First-principles data

compound & symmetry & system & theory & remark & result \\
\hline
CH₃N(CH)CH* fragmentation step giving CH₃NCH* + CH* on a RuAl(110) slab with an Al/Ru mixed termination & - & - & rev-vdW-DF2 & - & N-C bond length in the transition state (breaking bond) 1.95 angstrom; TS imaginary mode frequency with a frozen slab (absolute value) 367 cm^-1; q_ads(TS), net Bader charge -0.94 e; ΔE_ZPE‡ for the forward reaction -0.10 eV \\
bare β-Ga2O3(010) & - & surface Ga atom (bonded to H and 3 O; 0.1 Å above the adsorbate-free surface's top heavy atom) beside the adsorbed product of the step H2 → H* + H* (H2 dissociates at a bond to H), coverage 0.73 per nm² & r²SCAN ΔSCF on r²SCAN+rVV10 geometries & its lab check passed, but had no case like this; the surface is metastable, as it has a lower form; the product may have lower forms & Ga 2p3/2 chemical shift referenced to the substrate's own Ga 2p3/2 line 0.09 eV; initial-state contribution to the Ga 2p3/2 core-level shift relative to the substrate peak 0.07 eV; Ga 2p3/2 core-level shift from the substrate line (final-state part only) 0.02 eV \\
reaction Al(iPr-amd)(C2H5)* → Al(iPr-amd)* + C2H5* on Al-terminated NiAl(100) & - & iPr-amd: N,N'-diisopropylacetamidinate & optB88-vdW//rev-vdW-DF2 & the same calculation in rev-vdW-DF2 missed its lab check; the barrier may be far too high, as the top wasn't joined to the reactant; no saddle, as the path falls straight to the products & E_max(proposed path) − E(adsorbed reactant) 1.13 eV \\
NTa & No. 189 & rhodium diffusing by the vacancy mechanism, Ta-site substitutional–vacancy pair, vacancy also on the Ta site & r2SCAN & - & Bader atomic charge of rhodium in the transition-state configuration -0.12 e; transition-state rhodium magnetic moment 0.01 Bohr magnetons; defect relaxation volume in the saddle-point configuration 5.2 Å³; d_min(Rh-N) at the TS 2.05 angstrom; d_min(Rh-Ta) at the TS 2.48 angstrom \\
a-InGaO (In:Ga = 2:1) & - & O atom (bonded to 2 In and 1 Ga; to 2 In and 2 Ga without the defect; 3.24 Å from the defect) at an O vacancy (charge 0; the missing O was bonded to 1 In and 2 Ga; nearest metals In at 1.8 Å, Ga at 1.8 Å, Ga at 2.7 Å, Ga at 3.0 Å and In at 3.6 Å) & HSE06 on r²SCAN geometries & such values missed their lab check; a learned potential made the glass; the structure isn't a minimum in HSE06; it may ionize in a larger cell & ¹⁷O C_Q 4.08 MHz \\
Al₂O₃ on In₀.₅Ga₀.₅As(001) with cation termination & - & Al atom (bonded to 4 O at 1.75 to 1.79 Å; 1.9 Å from the defect's centre; 3.3 Å into the amorphous Al2O3 from the interface) at an O vacancy (charge 0; 1.7 Å into the amorphous Al2O3 from the interface) in a stack & PBEsol ΔSCF on HSE06 geometries & atoms' shifts narrowly missed their lab check; one small model of the interface; the alloy is an ordered stand-in; includes a wider rearrangement of the stack; its carriers may lie in a trap of the stack's own; the frozen core made Al's shifts 12% off in test molecules & change in the same atom's Al 2p binding energy on introducing the defect 0.94 eV; Al 2p core-level shift in the initial-state approximation, with respect to the same atom in the absence of the defect 0.85 eV; Al 2p ΔBE, final-state part (with defect minus without, same atom) 0.09 eV \\
ZnSe (F-43m) with Li on 1.56% of the Zn sites (3.4×10²⁰ cm⁻³) & - & periodic array of neutral dopants, at the undoped r2SCAN lattice, no spin-orbit coupling & LAK on r²SCAN geometries & not checked against measurements & Fermi velocity relative to that of the undoped band, corrected for supercell zone folding 0.96; spectral weight of the unfolded band at the Fermi surface 95 %; projection of the band onto Li atoms at the Fermi surface 0.3 %; Fermi-surface band character from the original atom on the dopant site, before substitution 0.4 % \\
OZn & - & copper–gallium defect pair (Cu_Zn–Ga_Zn), charge +1, spin 1/2, about C1 symmetry, nucleus: Zn with 4 O at 1.96 to 1.99 Å, 3.17 Å from the atom with the most spin & r²SCAN on HSE06 geometries & the isotropic part lacks core polarization & ⁶⁷Zn Fermi contact parameter a -2.49 MHz; b(⁶⁷Zn) (hyperfine convention A∥ = a + 2b) -0.40 MHz \\
4H-SiC & P63mc & Sc on Si's site next to Si on C's site, 4H polytype, charge 0, spin 1/2, on the quasi-cubic site of C and the quasi-cubic site of Si, about C3v symmetry, nucleus: C with 4 Si at 1.86 to 1.89 Å, 3.18 Å from the atom with the most spin, mean of 6 alike & HSE06 & - & ¹³C hyperfine tensor eigenvalue with the smallest absolute value -1.00 MHz; intermediate-magnitude principal value of the ¹³C hyperfine tensor -1.29 MHz; ¹³C hyperfine principal value A_zz (largest in magnitude) -1.72 MHz; core polarisation term of the ¹³C isotropic HFCC 0.04 MHz \\
α-phase Ga₂O₃ (space group R-3c) with 3.12% of the Ga atoms replaced by Ce (1.3×10²¹ cm⁻³) & - & regularly spaced neutral dopants, constrained to the pristine r2SCAN cell, no SO coupling & LAK on r²SCAN geometries & not checked against measurements; dopant states pin the Fermi level, so the carrier count is an estimate; the valence band edge is ill-defined & mean energy of the third-lowest majority-spin Ce f level in the conduction band (above the valence band edge) 6.39 eV; bottom of the third-lowest majority-spin Ce f level in the conduction band (above the valence band edge) 6.36 eV; top of the third-lowest majority-spin Ce f level in the conduction band (above the valence band edge) 6.42 eV; filling of the third-lowest majority-spin Ce f level in the conduction band 0.0 %; share on Ce of the third-lowest majority-spin Ce f level in the conduction band 95 % \\
rutile SnO2 & P42/mnm & Ta on Sn's site next to Zn on Sn's site, in its lowest form at each charge & HSEsol & not checked against measurements & (0/−) thermodynamic transition level above the valence band edge 0.82 eV; dε(0/-1)/dP, referenced to the VBM -2 meV/GPa; pressure coefficient of the depth of the (0/-1) charge transition level below the conduction band edge 56 meV/GPa \\
amorphous In-Ga-Zn-O (In:Ga:Zn = 10:1:1) & - & In atom (bonded to 6 O at 2.13 to 2.23 Å), melt-quench model no. 6, without defects & HSE06 on r²SCAN geometries & such values missed their lab check, which had only other elements; a learned potential made the glass; the sign means little, as η is near 1 & C_Q(¹¹⁵In) 98 MHz \\